Simulation summary

Crystal, Symmetry, Functional, Volume [Å³/atom]
W₅TiAl₂, P4̄m2, PET-OMAD-S (machine-learned potential), 15.2
Pb₃Si₃Ge₂, Pmm2, BEEF-vdW, 29.4